Simulation summary

perovskite yttrium orthoscandate / r2SCAN meta-GGA / density: 4.93 g/cm³ / energy above competing phases: 15 meV/atom / cohesive energy: 7.17 eV/atom [lab value: density = 4.931 g/cm³ (perovskite, from unit-cell volume)]
ZnTi2O10As2 (P21/c, monoclinic) / r²SCAN+rVV10 / density: 4.26 g/cm³ / energy above competing phases: 33 meV/atom / cohesive energy: 5.26 eV/atom
Sc3S4 (R-3m, rhombohedral) / r²SCAN+rVV10 / density: 3.08 g/cm³ / cohesive energy: 5.69 eV/atom / states at Fermi level: 0.265 per eV per atom
LaLuSi2Se6 (R3) / r2SCAN meta-GGA / density: 4.83 g/cm³ / energy above competing phases: 73 meV/atom / cohesive energy: 4.57 eV/atom
La2NiSn6 (Fm-3m) / r2SCAN meta-GGA / density: 7.53 g/cm³ / cohesive energy: 4.00 eV/atom / states at Fermi level: 0.554 per eV per atom
orthorhombic lutetium molybdate / r2SCAN meta-GGA / density: 4.07 g/cm³ / energy above competing phases: -17 meV/atom / cohesive energy: 6.21 eV/atom
AlLi2B2 (Cmmm, orthorhombic) / r2SCAN meta-GGA / density: 1.77 g/cm³ / cohesive energy: 3.88 eV/atom / states at Fermi level: 0.238 per eV per atom
Nb13Ba4RbO22 (P4/nmm, tetragonal) / r2SCAN meta-GGA / density: 6.63 g/cm³ / energy above competing phases: 16 meV/atom / cohesive energy: 6.57 eV/atom / states at Fermi level: 0.19 per eV per atom
Pa3LuN4 (P4/nmm, tetragonal) / DFT (PBEsol) / density: 13.36 g/cm³ / energy above competing phases: 19 meV/atom / states at Fermi level: 0.56 per eV per atom
cubic Laves phase Rh2Y / r2SCAN meta-GGA / density: 9.28 g/cm³ / energy above competing phases: -84 meV/atom / cohesive energy: 5.77 eV/atom / states at Fermi level: 0.48 per eV per atom
Ba4AsTe2Br (R-3m, rhombohedral) / r²SCAN+rVV10 / density: 4.84 g/cm³ / energy above competing phases: 110 meV/atom / cohesive energy: 4.20 eV/atom
HfV26C27 (Fm-3m) / r2SCAN meta-GGA / density: 6.22 g/cm³ / energy above competing phases: 90 meV/atom / cohesive energy: 6.71 eV/atom / states at Fermi level: 0.56 per eV per atom
Li2W5S12 (P2) / r²SCAN+rVV10 / density: 5.25 g/cm³ / energy above competing phases: 67 meV/atom / cohesive energy: 5.22 eV/atom
PdRuCo (R-3m, rhombohedral) / r2SCAN meta-GGA / density: 11.12 g/cm³ / energy above competing phases: 111 meV/atom / cohesive energy: 4.94 eV/atom / states at Fermi level: 0.97 per eV per atom
Sn20Cu19I (P-3m1, trigonal) / r²SCAN+rVV10 / density: 8.03 g/cm³ / energy above competing phases: 25 meV/atom / cohesive energy: 3.74 eV/atom / states at Fermi level: 0.31 per eV per atom
hexagonal gallium monosulfide / r2SCAN meta-GGA / density: 3.73 g/cm³ / energy above competing phases: -95 meV/atom / cohesive energy: 3.66 eV/atom [lab value: density = 3.86 g/cm³ (hexagonal (lamellar))]
Ni2WVB2 (Pmn21, orthorhombic) / r2SCAN meta-GGA / density: 10.53 g/cm³ / energy above competing phases: 14 meV/atom / cohesive energy: 6.21 eV/atom / states at Fermi level: 0.53 per eV per atom
ScNaTe2 (R-3m, rhombohedral) / r²SCAN+rVV10 / density: 4.72 g/cm³ / energy above competing phases: -95 meV/atom / cohesive energy: 4.00 eV/atom
eta-Co2Hf4N / r2SCAN meta-GGA / density: 13.03 g/cm³ / energy above competing phases: 47 meV/atom / cohesive energy: 6.46 eV/atom / states at Fermi level: 0.51 per eV per atom
Tc3Mo2WRbCsSb3Se3 (P21/m, monoclinic) / r²SCAN+rVV10 / density: 6.73 g/cm³
Mo4PdAuN2 (P2/m) / r2SCAN meta-GGA / density: 11.42 g/cm³ / cohesive energy: 5.21 eV/atom / states at Fermi level: 0.491 per eV per atom
Mo6Ga2KN9 (P-6, hexagonal) / r2SCAN meta-GGA / density: 6.74 g/cm³ / cohesive energy: 5.14 eV/atom / states at Fermi level: 0.114 per eV per atom
scheelite-type barium tungsten oxide / r2SCAN meta-GGA / density: 6.33 g/cm³ / energy above competing phases: -88 meV/atom / cohesive energy: 6.42 eV/atom [lab value: density = 6.4 g/cm³ (tetragonal)]
HfMgNa2Te4 (P2/m, monoclinic) / r²SCAN+rVV10 / density: 5.56 g/cm³ / energy above competing phases: 13 meV/atom / cohesive energy: 3.66 eV/atom
Al11Cs3O18 (P-3m1, trigonal) / r²SCAN+rVV10 / density: 4.17 g/cm³ / energy above competing phases: 54 meV/atom / cohesive energy: 6.08 eV/atom
Pd2Te3S (Cm, monoclinic) / r²SCAN+rVV10 / density: 7.59 g/cm³ / energy above competing phases: 49 meV/atom / cohesive energy: 3.52 eV/atom / states at Fermi level: 0.46 per eV per atom
KC2As (Cmcm, orthorhombic) / r2SCAN meta-GGA / density: 2.81 g/cm³ / energy above competing phases: 24 meV/atom / cohesive energy: 5.01 eV/atom / states at Fermi level: 0.20 per eV per atom
CuAl2-type iron distannide / r2SCAN meta-GGA / density: 8.45 g/cm³ / energy above competing phases: 124 meV/atom / cohesive energy: 3.60 eV/atom / states at Fermi level: 0.18 per eV per atom
Y2S3 (Fddd), no spin / r2SCAN meta-GGA / density: 3.49 g/cm³ / cohesive energy: 5.82 eV/atom [lab value: Y2S3 (P21/m): cohesive energy = 5.91 eV per atom (heats of formation); Y2S3 (monoclinic, P21/m): density = 3.87 g/cm³ (theoretical density)]
NbAc2LiO6 (P21/c, monoclinic) / r2SCAN meta-GGA / density: 8.03 g/cm³ / energy above competing phases: -27 meV/atom / cohesive energy: 6.53 eV/atom
Bi5Co4Zr4Y2K3Se2 (R3m, rhombohedral) / r²SCAN+rVV10 / density: 6.36 g/cm³ / energy above competing phases: 90 meV/atom / cohesive energy: 4.42 eV/atom / states at Fermi level: 0.18 per eV per atom
In24GeBi22Te (Pmm2, orthorhombic) / r²SCAN+rVV10 / density: 8.63 g/cm³ / energy above competing phases: 31 meV/atom / cohesive energy: 2.65 eV/atom / states at Fermi level: 0.24 per eV per atom